Computed values

vdW-DF2 gives tetragonal LaVO$_4$ (lanthanum vanadate) in I4$_1$/a (relaxed from C2/c) a structural energy difference relative to the I41/amd form of 15.91 meV per atom.

TM predicts that tetragonal YVO$_4$ (yttrium orthovanadate) in P4/nbm has a structural energy difference relative to the I41/amd form of 51.49 meV per atom.